DFT results

At the one-shot HSE06 on r2SCAN+rVV10 orbitals and geometries level, a wurtzite AlN (10-10) slab model (space group P63mc, 6 cation layers, no substrate) (unpassivated slab, 3×2 in-plane supercell, 1 Y in place of Al per 92 Å², dopants in the outermost cation plane) (remark: not checked against measurements; the k-mesh can miss a band edge) shows an E<sub>vac</sub> − E<sub>VBM</sub> at the surface closest to the dopants of 5.44 eV, an ionization energy I of the face farther from the dopants of 6.31 eV, a surface electron affinity on the side of the slab closer to the dopants of 1.89 eV, an EA (far face) of 2.77 eV and a calculated bandgap (counting any surface states) of 3.55 eV.

According to HSE06 on r2SCAN+rVV10 geometries, a free-standing (010) film of 6 cation layers cut from monoclinic (P21/c) Hf0.5Zr0.5O2 (Hf and Zr in alternate planes, with 2 × (O replaced by 2 F) on each face per 27 Å² cell) (remark: not checked against measurements; the k-mesh can miss a band edge) has an ionization energy (IE) on the side with the higher vacuum energy of 9.96 eV, an ionization potential (IP) at the face with the lower vacuum level of 9.05 eV, a higher-vacuum-level-side electron affinity of 4.44 eV and an electron affinity of the surface with the lower vacuum level of 3.53 eV.

At the r2SCAN+rVV10 level, a free-standing (-111) film of 6 cation layers cut from monoclinic (P21/c) HfO2 (with 2 H2O taken up on each face, doped with 2 N for O and 1 O vacancy per 44 Å² cell, dopants in the second cation layer) (remark: not checked against measurements; sensitive to the arrangement of H; the k-mesh can miss a band edge) shows an E<sub>vac</sub> − E<sub>VBM</sub> at the surface closest to the dopants of 6.42 eV, an ionization energy I of the face farther from the dopants of 6.11 eV, a surface electron affinity on the side of the slab closer to the dopants of 2.92 eV, an EA (far face) of 2.60 eV and a calculated bandgap (counting any surface states) of 3.51 eV.

According to HSE06 on r2SCAN+rVV10 geometries, a Pbcn ZrO<sub>2</sub> (010) slab in vacuum (6 cation layers) (planes indexed using lattice constants 5.0, 5.6, 5.2 Å, after adsorption of 1 H<sub>2</sub>O on each face of the 26 Å² cell) (remark: this method missed its lab check; the Pbcn crystal isn't quite a minimum; it may have no barrier to the lower form; sensitive to the arrangement of H; only metastable; the k-mesh can miss a band edge) has an E<sub>vac</sub> − E<sub>VBM</sub>(bulk) averaged over both surfaces of 8.36 eV.